We ran DFT-PBEsol on the (100) surface plane of AsIrTe (P21/c) (12.4 Å film) and found that its calculated band gap is 0.41 eV.

When a Mo substitutional on Nb (Mo_Nb) in WC-type NNb (P-6m2) (1 in 18) is calculated with DFT-PBEsol, the density of states within about 0.4 eV of the Fermi level is 0.108 states/eV per atom.